Computed values

Q: What does harmonic transition-state theory on RPBE//rev-vdW-DF2 give for the reaction Ti(N(CH3)2)3(Cp)* → Ti(N(CH3)2)2(Cp)* + N(CH3)2* on Si/Ti-terminated C54-TiSi2(131) (axes a < b < c) (remark: an adsorbate's ring lies on the surface, and has nearly left its metal; the reactant is unbound in this method, so this means little)?
A: The log10(kf/s⁻¹) at 200 °C is 4.7, the log10(kf/s⁻¹) at 300 °C is 6.1 and the log10(kf/s⁻¹) at 400 °C is 7.2.

Q: What does r2SCAN give for a defect pair of the nitrogen self-interstitial and the nitrogen self-interstitial in GaN (charge +1, C1 symmetry, local vibrational mode: the 4th highest of 7) (remark: may lie within the host's longitudinal optical band)?
A: The ¹⁴N → ¹⁵N isotope shift of the harmonic frequency with both defect N atoms substituted is -4.9 cm⁻¹ and the Δω_harm (¹⁴N → ¹⁵N, one N at 1.40 Å from the defect N) is -13.8 cm⁻¹.

Q: What does rev-vdW-DF2 give for S substituted for one Ta atom 0.9 Å beneath the N-terminated (10-11) surface of ε-TaN (S relaxes off the site) (remark: metastable, as the impurity lies over 1 eV lower away from the site)?
A: The signed vertical distance of S above the clean slab's top atoms is -0.15 angstrom, the off-centre displacement of the sulfur atom is 1.48 angstrom, the shortest d(S–N) is 1.78 angstrom, the shortest d(S–Ta) is 2.51 angstrom, the Bader charge on S is -0.19 e and the maximum host-atom displacement is 1.14 angstrom.

Q: What does binary-encounter-Bethe (BEB) theory on G0W0 levels//ωB97X-D3(BJ) give for gaseous S(O)H2 (name: dihydridooxosulfur) (remark: not checked against measurements)?
A: The total ionisation cross section σ_ion for 12 eV electrons is 0.210 Å², the total ionisation cross section σ_ion for 15 eV electrons is 0.737 Å², the total ionisation cross section σ_ion for 20 eV electrons is 1.91 Å², the total ionisation cross section σ_ion for 30 eV electrons is 3.75 Å², the total ionisation cross section σ_ion for 50 eV electrons is 5.38 Å² and the total ionisation cross section σ_ion for 70 eV electrons is 5.80 Å².

Task: estimate the r2SCAN molecular dynamics result for one impact of a neutral 50 eV Ar atom on Si(111):H (one H per top Si atom) after exchange of 7.8 H per nm² for F (incident along the normal, aimed at a point 0.1 Å from the highest Si atom, on a line that passes 0.10 Å from F 1.6 Å above the top and 0.10 Å from Si at the top, slab at 0 K, depths below the host's highest atom, negative above it) (remark: one trajectory, not a mean).
Answer: total kinetic energy of the slab atoms after 283 fs 4.93 eV and total kinetic energy of the slab atoms after 492.8 fs 3.21 eV

Q: What does PBEsol on r2SCAN geometries give for Zr on Pd's site in amorphous Pd80Si20 (mean over sites) (remark: not checked against measurements; a learned potential made the glass; some hops end in hardly any well; sites were chosen for an easy hop of the host's atom)?
A: The Em into a neighbouring V_Pd is 0.40 eV.

Task: estimate the r2SCAN ΔSCF on r2SCAN+rVV10 geometries result for an F atom (bonded to 3 Zn of the surface) of reacted HF (split into F (on Zn) and H (on O)) on fluorinated wurtzite ZnO(10-10) with 11.9 F per nm² (coverage 0.75 per nm²) (remark: its lab check passed, but had no case like this; the surface is metastable, as it has a lower form; other products may be lower).
Answer: EB(F 1s) (adsorbate-free surface E_vac = 0, calibrated to one experimental line) 691.53 eV

Task: estimate the HSE06 result for a defect pair of substitutional hafnium on the aluminum site and a hydrogen interstitial in AlN (in its lowest form at each charge) (remark: not checked against measurements).
Answer: lowest principal elastic dipole moment at charge 0 (positive sign: defect expands the lattice) 13.2 eV, intermediate principal elastic dipole component, charge 0 (sign convention: positive = expansive) 13.5 eV and largest principal value of the elastic dipole tensor in charge state 0 (positive for lattice expansion) 16.8 eV

Task: estimate the G0W0@ωB97X-D3(BJ)//ωB97X-D3(BJ) result for gaseous InClBr (name: bromochloroindium) (remark: not checked against measurements).
Answer: ionization energy of occupied level 7, counted from the highest, degenerate levels grouped 14.6 eV, ionization energy of occupied level 8, counted from the highest, degenerate levels grouped 23.6 eV, ionization energy of occupied level 9, counted from the highest, degenerate levels grouped 24.0 eV, ionization energy of occupied level 10, counted from the highest, degenerate levels grouped 24.3 eV, ionization energy of occupied level 11, counted from the highest, degenerate levels grouped 25.7 eV and ionization energy of occupied level 12, counted from the highest, degenerate levels grouped 25.9 eV

Task: estimate the RPBE on rescaled r2SCAN geometries result for migration of the carbon interstitial in Ti2AlN (No. 194) (at rest C takes a site of N and pushes that atom out) (remark: not checked against measurements; the lowest interstitial has a host atom off its site, which may take a high barrier to reach; in the undisturbed crystal it would dissolve less, bind to vacancies more strongly and perhaps move faster; reaching this path from the most stable site may cost more).
Answer: migration energy Em within the (001) plane excluding ZPE 1.85 eV and ZPE-corrected (001) in-plane migration barrier (ZPE from r2SCAN) 1.80 eV

Task: estimate the r2SCAN+rVV10 result for a freestanding (211)-oriented antipolar Pbca ZrO2 thin film with a thickness of 5 cation layers (indexed on a 10.1 × 5.3 × 5.1 Å cell, with 3 HF taken up on each face per 91 Å² cell) (remark: not checked against measurements).
Answer: relative change in interlayer spacing from the bulk value for cation layers 1 and 2 (layer 1 at the surface, mean of the two faces) 0.1 % and relative change in interlayer spacing from the bulk value for cation layers 2 and 3 (layer 1 at the surface, mean of the two faces) -0.1 %

Q: What does r2SCAN give for a silver interstitial in cubic Sc2O3 (No. 206) (remark: the spin is unsure; a lower state may be missing; the guest may have taken a host atom's site)?
A: The unpaired-electron count n_unp at a net charge of -1 is 0.0.